Simulation summary

LiMnSe2 (I-42d, no. 122), double counting: fixed, kelvin: 600
functional: PBEsol+DMFT at 600 K with a fixed double counting
magnetic-ion PDOS normalized to the total DOS at the poorer DMFT gap edge (0 when the gap is absent or determined by a wide band): 0.0 %